First-principles data

orthorhombic In<sub>2</sub>Sn<sub>5</sub> (1 0 0) (Immm, orthorhombic), 8.5 Å film / DFT-LDA / electron work function 4.07 eV
rhombohedral GaLaNi<sub>2</sub> (R-3m, rhombohedral), Co<sub>Ni</sub> defect, 1 in 16 / DFT (PBEsol) / substitution energy 0.40 eV
rhombohedral zirconium disulphide (ZrS<sub>2</sub>) (R-3m, rhombohedral), 2D sheet, 4 layers / r2SCAN+D3(BJ) / electron affinity 5.46 eV
hexagonal Ni<sub>2</sub>YZn<sub>3</sub> (P6/mmm, hexagonal), Sr<sub>Y</sub> defect, 1 in 6 / OFR2 (remark: doubtful: it includes the strain energy of another functional's geometry) / substitution energy 1.21 eV
cubic PPtS (0 0 1) (P2<sub>1</sub>3, cubic), 8.7 Å film / DFT-LDA (remark: doubtful: it includes the strain energy of another functional's geometry) / E<sub>surf</sub> 0.74 J m-2
BiSb3As4Se4 (Cm) / rev-vdW-DF2 (remark: doubtful: the cell and its end members may not have kept one structure) / alloy formation enthalpy from the C2/m parent compounds BiAsSe and SbAsSe 1.635 meV per atom
Ti3Pd7 (C2/m) / HSE06 hybrid DFT / DOS near E<sub>F</sub> (about ±0.2 eV) 0.454 states/eV per atom
trigonal Pb<sub>2</sub>S<sub>2</sub>SnTe (10-10) (P-3m1, trigonal), 3.7 Å film / SCAN+rVV10 (remark: doubtful: it includes the strain energy of another functional's geometry) / E<sub>surf</sub> 0.54 J m-2
orthorhombic rhodium monogermanide (RhGe) (Pnma, orthorhombic), (0 0 1)-oriented surface, 12.9 Å film / WC / electron work function 4.55 eV
orthorhombic Co<sub>2</sub>Fe<sub>3</sub>Ni<sub>7</sub> (Amm2, orthorhombic), neutral V<sub>Co</sub> defect, 24-atom cell / r2SCAN meta-GGA / DOS near E<sub>F</sub> (about ±0.4 eV) 0.605 states/eV per atom / spin polarization near E<sub>F</sub> -51.25 % / net μ<sub>spin</sub> per cell 33.17 μ_B / maximum atom-resolved spin moment 3.184 μ_B
tetragonal Sc<sub>6</sub>Se<sub>8</sub>Zr (I4/mmm, tetragonal), neutral V<sub>Se</sub> defect (6-fold site), 30-atom cell, from the pure elements / PET-MAD-S 1.6 (machine-learned potential) / defect formation energy 4.14 eV
monoclinic S<sub>3</sub>SbSc (P2<sub>1</sub>/m, monoclinic), 2D sheet, 2 layers / r2SCAN+D3(BJ) / ionization potential (IP) 5.72 eV
vacancy-ordered double perovskite Cs2TeBr6 (Fm-3m), S substituting for Br, 1 in 24 / PBEsol+D3 / substitution energy 2.38 eV
Mo<sub>4</sub>S<sub>4</sub>Se<sub>6</sub>W, 2D sheet / HSE06 hybrid DFT (remark: doubtful) / electron affinity 3.97 eV
NiAs-type nickel polonide (10-10), 10.8 Å film / DFT (PBEsol) / E<sub>surf</sub> 0.66 J m-2
orthorhombic Ni<sub>3</sub>Rb<sub>2</sub>S<sub>4</sub> (Fmmm, orthorhombic) / HSE06 hybrid DFT / theoretical largest energy gap near the Fermi level 2.279 eV / theoretical energy separation between the highest filled and lowest empty states 2.279 eV
orthorhombic GaInSSe (1 0 0) (Pmn2<sub>1</sub>, orthorhombic), 7.8 Å film / DFT-LDA / theoretical energy gap 0.79 eV
tetragonal CN<sub>2</sub>Ti<sub>6</sub> (P4<sub>2</sub>/mnm, tetragonal), P<sub>N</sub> defect, 1 in 8 / HSE06 hybrid DFT / substitution energy 2.88 eV
MgGa2Al2 (I4/mmm) / HISS / DOS near E<sub>F</sub> (about ±0.2 eV) 0.236 states/eV per atom
FGaS, 2D sheet / BLYP / ionization potential (IP) 8.18 eV
CaLaAgSi3 (Fmmm), neutral Si interstitial, 24-atom cell, from the pure elements / SevenNet-0 (machine-learned potential) / defect formation energy 1.35 eV
triclinic Co<sub>2</sub>Fe<sub>2</sub>Mn (P-1, triclinic) / r2SCAN meta-GGA / net spin moment 2.43 μB/atom
rhombohedral O<sub>6</sub>SbSr<sub>2</sub>Y (11-20) (R-3, rhombohedral), 5.9 Å film / HLE16 / ionization potential (IP) 6.49 eV
orthorhombic GeN<sub>4</sub>SnZn<sub>2</sub> (Pmn2<sub>1</sub>, orthorhombic) / r2SCAN meta-GGA / unit-cell edge length a 6.493 Å / lattice parameter b 5.708 Å / cell length c 5.343 Å / density 6.342 g/cc / average nearest-neighbor distance 1.933 Å / avg. distance from Ge to its 4 NNs 1.871 Å
InAl3P2As2 (P3m1) / HSE06 hybrid DFT / theoretical largest energy gap near the Fermi level 2.304 eV / theoretical energy separation between the highest filled and lowest empty states 2.304 eV
Gd4RhIn (F-43m), Ga substituting for In, 1 in 4 / DFT (PBEsol) / DOS near E<sub>F</sub> (about ±0.4 eV) 1.522 states/eV per atom / spin polarization near E<sub>F</sub> -38.86 % / net μ<sub>spin</sub> per cell 115.4 μ_B / maximum atom-resolved spin moment 7.158 μ_B
orthorhombic LaNiSiSn (Cmcm, orthorhombic) / MACE-MPA-0 (machine-learned potential) (remark: without LO-TO splitting) / highest optical phonon frequency at Γ 286 cm^-1
orthorhombic CaCr<sub>3</sub>Ni<sub>3</sub>P<sub>6</sub>Sr<sub>2</sub> (F222, orthorhombic) / r2SCAN meta-GGA / avg. distance from Ca to its 22 NNs 3.484 Å
orthorhombic AlLiO<sub>6</sub>Si<sub>2</sub> (C222, orthorhombic), F<sub>O</sub> defect (3-fold site), 1 in 18 / PBEsol+D3(BJ) (remark: doubtful: it includes the strain energy of another functional's geometry) / substitution energy 3.36 eV
LaNiGe2 (Cmcm), (001) surface, 6.3 Å film / DFT (PBEsol) / theoretical energy gap 0.00 eV
orthorhombic Nb<sub>3</sub>TaW<sub>5</sub> (Imm2, orthorhombic) / r2SCAN meta-GGA / formation energy per atom -0.05 eV per atom
monoclinic strontium tellurate (SrTeO<sub>4</sub>) (C2/c, monoclinic), neutral V<sub>O</sub> defect (next to 1 Te), 24-atom cell, from the pure elements / HSE06 hybrid DFT / defect formation energy 1.56 eV